Simulation summary

Formula, Space group, System, Functional, Remark, "Change in the relaxed work of separation per Se atom (its segregation energy from the crystal to the new surface, negative if it embrittles) [eV]", Relative change in the relaxed work of separation (from the pure crystal's) [%]
Co, P6_3/mmc, "cleavage fracture on a (0001) plane decorated with Se_Co substitutional defects, Se areal density 4.78 nm⁻², i.e. 1 per 4 in-plane primitive cells, uncharged cell, interlayer spacing 1.98 Å at the cut", r2SCAN on rescaled PBEsol geometries, the same calculation in PBEsol missed its lab check, -2.29, -39.6